Simulation summary

| Compound | Functional | Energy relative to the I-4m2 structure [meV/atom] |
|---|---|---|
| zinc-blende Si0.5Ge0.5 | DFT-LDA | -279.8 |